Computed values

* cobalt in Fm3̄m, #225, adsorbed H* on the (111) facet, unreconstructed, with the B step (close-packed, with a triangular microfacet), on the vicinal (332) surface with terraces 11.3 Å wide, one H per 7.3 Å of step, with H at the step, in an hcp hollow, bonded to 2 Co of the terrace and 1 Co of the step's edge: DFT (PBEsol) (remark: converged only to about 0.04 eV) work-function shift Δφ with respect to the clean surface 0.01 eV
* copper in Fm3̄m, #225, Bi solute atom at the (111) surface, unreconstructed, with the A step (close-packed, with a square microfacet), on the vicinal (557) surface with terraces 12.4 Å wide, one Bi per 7.6 Å of step, with Bi in place of a top-layer Cu atom at the step's foot: DFT (PBEsol) (remark: converged only to about 0.04 eV) work-function shift Δφ with respect to the clean surface -0.02 eV
* W in Im-3m, adsorbed atomic C on the (110) surface, unreconstructed, with the step along [1-11], on the vicinal (5 4 -1) surface with terraces 11.6 Å wide, one C per 8.2 Å of step, with C in the terrace's middle, bonded to 3 W of the terrace: DFT (PBEsol) (remark: converged only to about 0.04 eV) work-function shift Δφ with respect to the clean surface 0.09 eV
* ruthenium in P6₃/mmc, #194, Mn solute atom at the (0001) surface, unreconstructed, with the B step (close-packed, with a triangular microfacet), on the vicinal (01-19) surface with terraces 10.5 Å wide on average, between A and B steps in turn, one Mn per 8.1 Å of step, with Mn in place of a top-layer Ru atom at the step's foot: DFT (PBEsol) (remark: converged only to about 0.04 eV) work-function shift Δφ with respect to the clean surface 0.00 eV